Calculated properties

Formula & Symmetry & System & Functional & Result \\
\hline
Pd2Pt7GaSb2 & Cmmm & - & r2SCAN meta-GGA & Ga 4p electron count per atom (filled states) 2.1; normalized first moment of the occupied Ga 4p projected density of states about E_F -5.09 eV; Sb 5s electron count per atom (filled states) 1.7; normalized first moment of the occupied Sb 5s projected density of states about E_F -9.58 eV; Sb 5p electron count per atom (filled states) 3.1; normalized first moment of the occupied Sb 5p projected density of states about E_F -4.53 eV \\
AlSn₂Ti₈ & C2/m & 119Sn Mössbauer spectrum & r2SCAN meta-GGA & Sn IS vs. CaSnO₃ or SnO₂ 1.66 mm/s; Sn quadrupole splitting -0.63 mm/s; V_zz(Sn) 7.58 ×10²¹ V/m²; electric field gradient asymmetry η at the tin nucleus 0.13 \\
Co2Sn3 & R-3c & - & r2SCAN+SOC & orbital moment of Co for c-axis magnetisation 0.047 Bohr magnetons; orbital moment of Co for a-axis magnetisation 0.055 Bohr magnetons \\
Ba2AgAl4Ge3 & P-4m2 & - & r2SCAN meta-GGA & enthalpy of formation -0.35 eV atom⁻¹ \\
B₂CaO₆Ra₂ & C2/m & - & HSE06 hybrid DFT & calculated band gap E_g 5.81 eV \\
Br₇La₂Rb & Cmmm & - & r2SCAN+rVV10 & average QTAIM charge of Rb 0.91 e; average QTAIM charge of La 2.02 e; average QTAIM charge of Br -0.71 e \\
Ba₃IrO₆Y & R-3c & - & r2SCAN shifted to the HSE06 gap & long-wavelength index of refraction 2.13; ε_∞ 4.56; real refractive index (589 nm) 2.21; birefringence in the long-wavelength limit 0.114; refractive-index anisotropy at 589 nm 0.137; Abbe value 20 \\
RbNaTl2Br4 & P2/m & - & r2SCAN+SOC & energy separation of the spin-split valence bands 0.00 meV; valence-band spin-splitting coefficient α 0.00 eV Å; spin splitting Δ_CB 0.00 meV; spin-splitting coefficient α_CB 0.00 eV Å \\